Calculated properties

rhombohedral Y8CP3S4 (R-3m, rhombohedral) by r²SCAN -> wavelength (dip in reflectance) 730 nm, reflectance (dip in reflectance) 7 %